Computed values

AlBi2O6Sc [P-6m2]; SevenNet-0 (machine-learned potential); bulk modulus: 151 GPa
PbSe5Sn4 [I4/mmm], uniaxially strained by -2.4% along [100]; DFT-PBE; volume: 28.0 Å³ per atom
Au2CdCo4Li [Pmmm]; DFT (LDA); density of states within about 0.2 eV of the Fermi level: 1.222 states/eV per atom; spin polarisation near the Fermi level: -74.27 %; largest spin moment on one atom: 1.496 μB
Ag4Se3 [R-3m]; WC; density of states within about 0.2 eV of the Fermi level: 0.626 states/eV per atom